Simulation summary

With B2GP-PLYP-D3(BJ)//ωB97X-D3(BJ), we obtain for the gas-phase ion-pair formation e⁻ + Si(NHtBu) → Si⁻ + NHtBu⁺ (rearranged) + e⁻ (remark: not checked against measurements) a reaction threshold energy from thermochemistry at 0 K of 7.85 eV.
Calculations on an O atom (bonded to 1 In, 1 Ga and 2 Zn; 2.64 Å from the defect) at an O vacancy (charge +2; the missing O was bonded to 1 In and 2 Ga; nearest metals In at 2.1 Å, Ga at 2.6 Å, Ga at 2.7 Å, Ga at 2.8 Å and Zn at 3.0 Å) in non-crystalline InGaZnO4 with r2SCAN (remark: such values missed their lab check; a learned potential made the glass; includes a lasting rearrangement of the glass) yield an oxygen-17 quadrupolar coupling C_Q of 2.27 MHz and a quadrupolar asymmetry of 0.54.
Calculations on a vacancy on the N sublattice (VN) in β-Si3N4 (P6_3/m) (N site with Si coordination number 3 and average bond distance 1.74 Å, supercell moment 1 μB for charge 0, 0 μB for charge -1, metastable atomic arrangement for charge 0) with HISS yield a total mass-weighted distortion ΔQ (0/-1) of 1.67 amu^½ Å and a maximum displacement of any atom between the q = 0 and q = -1 geometries of 0.24 Å.
With LAK, we obtain for hexagonal LiIr (P-6m2) (remark: not checked against measurements) a ballistic conductance per unit area across the (0001) plane of 0.0728 ×10¹⁵ S/m², a ballistic conductance per unit area across the (10-10) plane of 1.14 ×10¹⁵ S/m², a ballistic conductance per unit area across the (11-20) plane of 1.19 ×10¹⁵ S/m², a ballistic conductance per unit area across the (10-11) plane of 1.01 ×10¹⁵ S/m² and an average Sharvin conductance per unit area over all plane orientations of 0.920 ×10¹⁵ S/m².
With r2SCAN, we obtain for substitutional Ge on the Al site (GeAl) in rhombohedral LaAlO3 (R-3c) (ground-state configuration in each charge state) (remark: rough, as the host's stress is far from linear; not checked against measurements) an algebraically smallest eigenvalue of P_ij, the elastic dipole tensor, in the +1 charge state with E_F at the valence-band edge (positive if the crystal expands) of 1.9 eV, an elastic dipole tensor, middle principal component, q = +1, E_F at VBM, positive if the defect expands the lattice of 2.2 eV and a largest principal value of the elastic dipole tensor in charge state +1 with the Fermi level at the VBM (positive for lattice expansion) of 2.2 eV.
Calculations on the gas-phase reaction InMe2(NHiPr) → InHMe2 + HN=CMe2 with transition-state theory on CCSD(T)//PBE0-D3(BJ) (remark: not checked against measurements) yield a log10 of the HPL rate constant k∞ in s⁻¹ at 200 °C of -0.9, a log10 of the HPL rate constant k∞ in s⁻¹ at 300 °C of 1.5 and a log10 of the HPL rate constant k∞ in s⁻¹ at 400 °C of 3.3.
Calculations on a Si DB backed by three C atoms near the 4H-SiC(1-100)/SiO2 interface (0.4 Å on the 4H-SiC side of interface 2) with HSE06 (remark: one site in one model; a nearby site is lower; a lower state of another sort isn't counted; this method failed its lab check) yield a 0/-1 CTL referenced to the VBM of amorphous SiO2 of 5.37 eV and an E_c − E(0/-1), amorphous SiO2 of 2.11 eV.
With r2SCAN, we obtain for polar orthorhombic (Pca21) HfO2 with Ti on 6.25% of the cation sites ((001) film at -2% biaxial strain, one quasi-random Hf30Ti2O64 cell, uniform polarization reversal with oxygen crossing the cation planes, through Pbcm) (remark: the same calculation in r2SCAN+rVV10 missed its lab check; real films switch at far lower fields) an intrinsic coercive field for forward switching, from the steepest slope of the energy path of 19.8 MV/cm and an intrinsic coercive field from the maximum slope of the switching path, backward of 19.8 MV/cm.
With r²SCAN+rVV10, we obtain for a gain peak (mostly the C-N stretch of NH bonded to C and Hf) in the infrared difference spectrum (after less before, reacting groups only, field normal to the surface, 20 cm-1 line width) of the step OH* + aniline → NHPh* + H2O on hydroxylated monoclinic HfO2(-111) slab carrying 2.3 bridging and 2.3 terminal OH groups per square nanometer (cell area 1.3 nm²) (remark: not checked against measurements; the product may have lower forms) an increase in I_IR per cell, reported as one line of the same peak amplitude of 34 km/mol.
With HSE06-D3(BJ)//r²SCAN+rVV10, we obtain for the etch step (*Si)2(*SiH)Si(NH2) + HBr(g) → (*Si)2(*SiH)SiBr + NH3(g) (HBr replacing NH2) on Si(100)-(2×1), with one NH2 and one H on each dimer, and every NH2 on the same side of the row (1.18 nm² cell) (remark: its k-points omit Γ, so the gap may be too wide) a calculated band gap of the thin slab before the reaction step, including surface states of 1.96 eV, a pre-reaction highest occupied energy level of the slab with respect to vacuum of -4.84 eV, a lowest unoccupied level of the slab relative to the vacuum level before reaction of -2.87 eV, a calculated E_LUMO − E_HOMO of the reacted thin slab (surface states counted, any gas product removed) of 2.00 eV, an E_HOMO − E_vac of the slab (after the step, any gaseous product desorbed) of -5.16 eV and a vacuum-aligned lowest unoccupied level of the product slab, free of gaseous products of -3.16 eV.
With HSE06-D3(BJ)//r²SCAN+rVV10, we obtain for the etch step (*Br)2(*O)3AlBr → the surface without it + AlBr3(g) (AlBr3 leaving; once the site has reacted with 3 HBr) on bare α-Al2O3(0001) (1.37 nm² cell) (remark: not checked against measurements; other bonds change too; the products lie above the transition state; the saddle covers only part of the step) a ΔE_overall (maximum of later-state minus earlier-state energy, incl. desorption) of 6.11 eV.
Calculations on [TiBr(OH)3(H2O)2]⁰(aq) (distorted coordination octahedron, total spin 0) with B3LYP-D4/C-PCM with no outer waters yield a harmonic frequency of the highest-energy normal mode of 3813 1/cm.
Calculations on the gas-phase reaction Hf(iBu)(OMe)3 → HfH(OMe)3 + Me2C=CH2 with r²SCAN-D4//PBE0-D3(BJ) (remark: not checked against measurements) yield a one-step activation enthalpy at 298 K of 121.1 kJ/mol.
Calculations on HCO* → CO* + H* on Mo(111) with RPBE//rev-vdW-DF2 yield a transition-state energy relative to the adsorbed reactant of 0.12 eV.
With B2GP-PLYP-D3(BJ)//ωB97X-D3(BJ), we obtain for Cl-atom loss on electron ionization of gaseous RuCl2(OH) (products: RuCl(OH)⁺ + Cl + 2 e⁻) (remark: not checked against measurements; a ground state's spin is unsure) a reaction threshold energy from thermochemistry at 0 K of 11.72 eV.
With PBE0-D3(BJ)//ωB97X-D3(BJ), we obtain for dissociative electron ionization of gaseous MoCl5(SH) to a weakly bound MoCl4(SH)⁺ complex plus Cl and 2e⁻ (remark: not checked against measurements) a reaction threshold energy from thermochemistry at 0 K of 9.39 eV.